Task: estimate the r²SCAN result for FeCo3Si4 (space group R3).
Answer: K0 222 GPa

Task: estimate the r²SCAN+rVV10 result for rhombohedral Ir2Ac4S (space group No. 166).
Answer: average Bader volume of Ac 31.6 Å³, average Bader volume of Ir 34.7 Å³ and average Bader volume of S 32.3 Å³

Q: What does r²SCAN give for tetragonal InTiHf2 (space group No. 139)?
A: The Hf 5d electron count per atom (filled states) is 3.1, the hafnium 5d band centre (filled states only, Fermi level at zero) is -1.53 eV, the Ti 3d electron count per atom (filled states) is 2.8, the titanium 3d band centre (filled states only, Fermi level at zero) is -1.21 eV, the In 5s electron count per atom (filled states) is 1.1 and the indium 5s band centre (filled states only, Fermi level at zero) is -6.39 eV.

Q: What does r²SCAN give for Mn2Fe (space group Cmcm)?
A: The hyperbolic window width is 0.00 eV and the mean imaginary dielectric constant ε₂ due to interband transitions at wavelengths of 800 to 2500 nm is 41.